Calculated properties

* Pb3SnS3Se (11-20) surface (space group R3m, #160), t_film = 8.4 Å: HISS+SOC electron affinity χ 3.53 eV
* Y6C2PS3 (space group C2/m, #12): r2SCAN+SOC computed bandgap 0.00 eV
* rhombohedral potassium metaniobate, Mn_{Nb}, 1 out of 7: PBEsol+SOC (remark: doubtful) net magnetic moment of the simulation cell (spin only) 4.008 μ_B
* ZnInNO (010) surface (space group Pmc21, #26), t_film = 17.4 Å: HSE06 computed bandgap 1.00 eV